formula  space group  method  electric field gradient V_zz at Mn [×10²¹ V/m²]  asymmetry parameter η of the Mn EFG tensor  Mn quadrupolar coupling magnitude [MHz]  highest pure quadrupole resonance frequency of manganese [MHz]  electric field gradient V_zz at V [×10²¹ V/m²]  asymmetry parameter η of the V EFG tensor
MnV2O4  I41/a  r2SCAN+U  1.25  0.00  9.94  2.98  -7.75  0.16